Computed values

DFT (r2SCAN) run on CaS2O6 (R-3) finished: density = 2.23 g/cm³, energy above competing phases = 41 meV/atom, cohesive energy = 4.69 eV/atom